First-principles data

1. hexagonal Gd2O2S(10-11) slab, 8.9 Å thick layer: DFT-PBEsol ⟨d_NN⟩ 2.292 angstrom, geometric slab thickness excluding atomic radii 7.663 angstrom, shortest interatomic distance 2.099 angstrom
2. TaRuCo(10-10) slab (space group P63/mmc, No. 194), 10.9 Å thick layer: DFT-PBEsol ⟨d_NN⟩ 2.434 angstrom, geometric slab thickness excluding atomic radii 9.588 angstrom, shortest interatomic distance 2.257 angstrom
3. Ti2NbVO8(100) slab (space group Imm2, No. 44), 9.8 Å thick layer: DFT-r2SCAN ⟨d_NN⟩ 1.871 angstrom, geometric slab thickness excluding atomic radii 9.008 angstrom, shortest interatomic distance 1.663 angstrom
4. Nb2RhAl3(10-10) slab (space group P63/mmc, No. 194), 4.5 Å thick layer: DFT-r2SCAN ⟨d_NN⟩ 2.514 angstrom, geometric slab thickness excluding atomic radii 2.972 angstrom, shortest interatomic distance 2.469 angstrom